Calculations on La at the Σ7 (321)[-111] STGB of bcc Mo (most stable site, one solute atom per 0.93 nm²) with r2SCAN yield a shortest La-Mo distance from the solute of 2.77 Å, a Bader charge on the La solute atom of 0.85 e and a Voronoi volume V_V of solute La of 20.7 Å^3.